We ran LAK with a full core hole on r²SCAN geometries on an O atom (neighbours Ga at 1.82 Å (which has 4 O), Zn at 1.96 Å (4 O), In at 2.05 Å (5 O)) in low-density a-InGaZnO4 model with ρ = 5.53 g·cm⁻³ (defect-free, melt-quenched sample 2, broadened by 1 eV, energy scale aligned to the experimental peak of ZnO) (remark: not checked against measurements; a learned potential made the glass) and found that its peak cross-section of the O K-edge absorption (1st of 3 peaks) is 1.05 Mb, its peak cross-section of the O K-edge absorption (2nd of 3 peaks) is 0.86 Mb and its peak cross-section of the O K-edge absorption (3rd of 3 peaks) is 0.38 Mb.